Computed values

monoclinic Ti₄Ni₄Ge₃Si₅ (Pm), substitutional Pt impurity at the Ni site (site 1 of 4), site fraction 1/8
functional: r²SCAN
mean density of states in a window of roughly ±0.4 eV centred on EF: 0.603 states/eV per atom

orthorhombic GeSiC₃ (Imm2)
functional: GFN1-xTB (tight binding)
mean density of states in a window of roughly ±0.4 eV centred on EF: 0.190 states/eV per atom

monoclinic ZrTiTe₄ (P2/m), substitutional Sn impurity at the Te site (next to 1 Ti and 2 Zr), site fraction 1/16
functional: r2SCAN+D3(BJ)
mean density of states in a window of roughly ±0.4 eV centred on EF: 0.507 states/eV per atom

cubic NbPtCu₄ (F4̄3m), substitutional Zn impurity at the Cu site, site fraction 1/16
functional: BLYP
mean density of states in a window of roughly ±0.4 eV centred on EF: 0.502 states/eV per atom

tetragonal Ba₂LaTi₂O₇ (I4/mmm), neutral vacancy on the O sublattice (site 2 of 3), 24-site supercell
functional: GGA-PBEsol
mean density of states in a window of roughly ±0.4 eV centred on EF: 0.320 states/eV per atom

rhombohedral Ca₂PdAl₃ (R3̄m), neutral Al antisite on the Ca site, 24-site supercell
functional: HLE17
mean density of states in a window of roughly ±0.4 eV centred on EF: 0.492 states/eV per atom

cubic Pt₃Bi₂Se₂ (I2₁3)
functional: HSE
mean density of states in a window of roughly ±0.4 eV centred on EF: 0.197 states/eV per atom

PdCu4Sb (F-43m), Pt substituting for Cu, 1 in 16
functional: HSE
mean density of states in a window of roughly ±0.4 eV centred on EF: 0.340 states/eV per atom

orthorhombic Ag₄Pd₂InSb (Immm)
functional: GGA-PBEsol
mean density of states in a window of roughly ±0.4 eV centred on EF: 0.369 states/eV per atom
largest normal-mode wavenumber at the simulation cell's Brillouin-zone center: 159.6 1/cm

orthorhombic La₂Cu₂O₅ (Pbam), substitutional Ta impurity at the Cu site, site fraction 1/8
functional: HSE
remark: doubtful: the average over energy may be far from the value at the Fermi level itself, and can even change the other way
mean density of states in a window of roughly ±0.4 eV centred on EF: 0.071 states/eV per atom

tetragonal CoAl₂ (P4/mmm), neutral Co interstitial, 24-site supercell
functional: BEEF-vdW
mean density of states in a window of roughly ±0.4 eV centred on EF: 0.464 states/eV per atom

monoclinic CoP₂O₇ (C2)
functional: GGA-PBEsol
mean density of states in a window of roughly ±0.4 eV centred on EF: 0.385 states/eV per atom
DOS spin polarization near EF: -56.82 %
largest on-site spin moment: 0.619 Bohr magnetons

Tl2WCl4Br2 (C2/m)
functional: GGA-PBEsol
mean density of states in a window of roughly ±0.4 eV centred on EF: 0.763 states/eV per atom

orthorhombic Ba₂Rh₃PdSb₄ (C222), substitutional As impurity at the Sb site (site 2 of 3), site fraction 1/12
functional: r2SCAN+D3(BJ)-ATM
mean density of states in a window of roughly ±0.4 eV centred on EF: 0.604 states/eV per atom

tetragonal PtPd₁₂Bi₃ (P4/mmm), neutral Pt antisite on the Pd site (site 3 of 5), 32-site supercell
functional: MS0
mean density of states in a window of roughly ±0.4 eV centred on EF: 0.796 states/eV per atom

ZrNi3Ge2 (P63/mmc), Ti substituting for Zr, 1 in 6
functional: r²SCAN
mean density of states in a window of roughly ±0.4 eV centred on EF: 0.622 states/eV per atom

tetragonal Co₃RuNi₂Ga₆ (I4mm)
functional: TM
mean density of states in a window of roughly ±0.4 eV centred on EF: 0.414 states/eV per atom
DOS spin polarization near EF: 12.31 %
largest on-site spin moment: 0.518 Bohr magnetons

tetragonal PuNi₂Si₂ (I4/mmm)
functional: r²SCAN
mean density of states in a window of roughly ±0.4 eV centred on EF: 1.026 states/eV per atom
DOS spin polarization near EF: -0.22 %
largest on-site spin moment: 4.780 Bohr magnetons

triclinic Mg₃In₂Sn₃ (P1̄), substitutional Ga impurity at the In site, site fraction 1/8
functional: BEEF-vdW
mean density of states in a window of roughly ±0.4 eV centred on EF: 0.438 states/eV per atom

rhombohedral ZrV₃C₄ (R3̄m), substitutional N impurity at the C site (next to 6 V), site fraction 1/16
functional: HSE
mean density of states in a window of roughly ±0.4 eV centred on EF: 0.285 states/eV per atom

hexagonal MnCoGe, substitutional vanadium impurity at the Mn site, site fraction 1/12
functional: r²SCAN
mean density of states in a window of roughly ±0.4 eV centred on EF: 0.486 states/eV per atom
DOS spin polarization near EF: -9.41 %
net magnetic moment of the simulation cell (spin only): 48.29 Bohr magnetons
largest on-site spin moment: 3.649 Bohr magnetons

Ru6GeSi5 (Pmmm), Mn substituting for Ru (14-fold site), 1 in 12
functional: HSE
mean density of states in a window of roughly ±0.4 eV centred on EF: 0.134 states/eV per atom

LaRh2P2 (Fmmm), As substituting for P (4-fold site), 1 in 12
functional: GGA-PBEsol
mean density of states in a window of roughly ±0.4 eV centred on EF: 0.405 states/eV per atom

trigonal Ta₃NbTi₂C₆ (P3m1), substitutional Mn impurity at the Ti site (site 1 of 2), site fraction 1/8
functional: OFR2
mean density of states in a window of roughly ±0.4 eV centred on EF: 0.337 states/eV per atom
DOS spin polarization near EF: -2.07 %
net magnetic moment of the simulation cell (spin only): 1.824 Bohr magnetons
largest on-site spin moment: 2.202 Bohr magnetons

rhombohedral HfNi₄Al₃ (R3̄m)
functional: GGA-PBEsol
mean density of states in a window of roughly ±0.4 eV centred on EF: 0.520 states/eV per atom

ZrNbV4Ir2 (Pm)
functional: r²SCAN
mean density of states in a window of roughly ±0.4 eV centred on EF: 0.748 states/eV per atom
mixing energy relative to ZrNb₅Ir₂ and ZrV₅Ir₂ in the P4̄m2 structure: 17.55 meV atom⁻¹

cubic Sr₆NbO₈ (Fm3̄m)
functional: AM05
mean density of states in a window of roughly ±0.4 eV centred on EF: 0.399 states/eV per atom

monoclinic HfTa₂SnSe₈ (P2/m), neutral Ta interstitial, 36-site supercell
functional: r²SCAN
mean density of states in a window of roughly ±0.4 eV centred on EF: 0.277 states/eV per atom

LaRh6Ge4 (P-6m2), Si substituting for Ge (9-fold site), 25% Si
functional: LDA
mean density of states in a window of roughly ±0.4 eV centred on EF: 0.398 states/eV per atom

orthorhombic NbPt₂ (Immm), substitutional Au impurity at the Pt site, site fraction 1/18
functional: r²SCAN
mean density of states in a window of roughly ±0.4 eV centred on EF: 0.527 states/eV per atom

rhombohedral Hf₅Al₂N₃ (R3̄m), substitutional Ga impurity at the Al site, site fraction 1/8
functional: r²SCAN
mean density of states in a window of roughly ±0.4 eV centred on EF: 0.310 states/eV per atom

tetragonal Ti₂RuB₂ (P4/mbm), neutral vacancy on the Ti sublattice, 30-site supercell
functional: MS0
mean density of states in a window of roughly ±0.4 eV centred on EF: 0.301 states/eV per atom